DFT results

crystal  symmetry  system  theory  remark  result
WMoAl₁₀  P312  neutral Al vacancy (V_Al) (site 4 of 5), 36-atom cell  DFT-PBEsol  -  N(E) within ~0.4 eV of EF 0.288 states/eV per atom
PbSi₅Ge₆  P3m1  Sb at the Ge position (Sb_Ge) (site 2 of 6), 1 in 18  LAK  doubtful  N(E) within ~0.4 eV of EF 0.190 states/eV per atom
HfZr₂S₂Se₂Te₂  C2  -  r2SCAN+D3(BJ)  -  N(E) within ~0.4 eV of EF 0.070 states/eV per atom
C11b Cr₂Al  I4/mmm  Sn at the Al position (Sn_Al), 1 in 9  DFT-PBEsol  -  N(E) within ~0.4 eV of EF 0.804 states/eV per atom
WMoC₂  P3̄m1  S at the C position (S_C), 1 in 18  DFT-PBE  -  N(E) within ~0.4 eV of EF 0.273 states/eV per atom
Co₃Ir₆Ag₂Cu  Pm  -  DFT-PBEsol  -  N(E) within ~0.4 eV of EF 1.150 states/eV per atom; spin polarization ratio near the Fermi energy 0.39 %; maximum local spin moment 1.384 μ_B; enthalpy of mixing ΔH_mix from the Pm end members Co₉Ag₂Cu and Ir₉Ag₂Cu 5.551 meV per atom
HfTi₇Si₈  Pm  Al at the Si position (Al_Si) (site 8 of 8), 3.12% Al  DFT-PBEsol  -  N(E) within ~0.4 eV of EF 0.397 states/eV per atom
ZrTi₃Si₈  Cm  neutral antisite Si on the Ti sublattice (Si_Ti) (site 1 of 2), 24-atom cell  DFT-PBEsol  -  N(E) within ~0.4 eV of EF 0.307 states/eV per atom
HfZr₂TiN₄  Cmmm  C at the N position (C_N) (next to 2 Hf, 2 Ti and 2 Zr), 25% C  WC  -  N(E) within ~0.4 eV of EF 0.312 states/eV per atom
WSiC₂  P6₃mc  Bi at the Si position (Bi_Si), 25% Bi  DFT (LDA)  -  N(E) within ~0.4 eV of EF 0.319 states/eV per atom
YCoNi3B  C222  -  TPSS  doubtful  N(E) within ~0.4 eV of EF 0.748 states/eV per atom
PtPBr  P3m1  -  TPSS  -  N(E) within ~0.4 eV of EF 0.148 states/eV per atom
HfNbW₂C₃  R3m  Mo at the Nb position (Mo_Nb), 1 in 4  DFT-r2SCAN  -  N(E) within ~0.4 eV of EF 0.306 states/eV per atom
CsHg₂  Fd3̄m  Sn at the Hg position (Sn_Hg), 6.25% Sn  SCAN  doubtful  N(E) within ~0.4 eV of EF 0.635 states/eV per atom
iron triantimonide skutterudite  -  -  DFT-r2SCAN  -  N(E) within ~0.4 eV of EF 0.469 states/eV per atom; spin polarization ratio near the Fermi energy -81.79 %; maximum local spin moment 1.185 μ_B
CSi₇  P4̄m2  P at the Si position (P_Si) (site 2 of 4), 1 in 28  DFT-PBEsol  -  N(E) within ~0.4 eV of EF 0.125 states/eV per atom
SrPt₂  Fd3̄m  -  WC  -  N(E) within ~0.4 eV of EF 0.568 states/eV per atom
YMo₄N₅  P4/mmm  -  DFT-PBE  -  N(E) within ~0.4 eV of EF 0.608 states/eV per atom
Eu₂HgCd  I4/mmm  -  SCAN  doubtful  N(E) within ~0.4 eV of EF 1.635 states/eV per atom; spin polarization ratio near the Fermi energy 61.94 %
ZrTiSi₂  Pmc2₁  neutral antisite Zr on the Ti sublattice (Zr_Ti), 32-atom cell  DFT-PBEsol  -  N(E) within ~0.4 eV of EF 0.357 states/eV per atom
Ti₂NbN₃  I4/mmm  vanadium at the Nb position, 1 in 5  DFT-PBEsol  -  N(E) within ~0.4 eV of EF 0.440 states/eV per atom
1T-TiTe2  P-3m1  under -1.6% of biaxial strain in the (0001) plane  rev-vdW-DF2  -  N(E) within ~0.4 eV of EF 0.541 states/eV per atom
ZrTi₂SnTe₈  P2/m  -  r2SCAN+rVV10  -  N(E) within ~0.4 eV of EF 0.431 states/eV per atom
C54 titanium digermanide  -  neutral Ge vacancy (V_Ge), 36-atom cell  DFT (LDA)  -  N(E) within ~0.4 eV of EF 0.463 states/eV per atom
H-phase Ti₂CS  -  neutral C interstitial (Cᵢ), 32-atom cell  DFT (LDA)  -  N(E) within ~0.4 eV of EF 0.343 states/eV per atom
hcp aluminum  -  neutral single vacancy (V_Al), under -2.4% of biaxial strain in the (0001) plane, 36-atom cell  DFT-PBE  -  N(E) within ~0.4 eV of EF 0.382 states/eV per atom
In₂AlAsSb₂  F222  -  PBE+D3(BJ)  -  N(E) within ~0.4 eV of EF 0.393 states/eV per atom
InAlCTe  R3m  -  vdW-DF2  -  N(E) within ~0.4 eV of EF 0.315 states/eV per atom
LiB₄Ge  Pmmm  -  DFT-PBE  -  N(E) within ~0.4 eV of EF 0.263 states/eV per atom
Ti₂CN  R3̄m  -  r2SCAN+D3(BJ)-ATM+SOC  -  N(E) within ~0.4 eV of EF 0.305 states/eV per atom
AgCuCd  Imma  -  SCAN  -  N(E) within ~0.4 eV of EF 0.327 states/eV per atom
InAlPSb  P3m1  Sn at the In position (Sn_In), 1 in 9  DFT (LDA)  doubtful  N(E) within ~0.4 eV of EF 0.171 states/eV per atom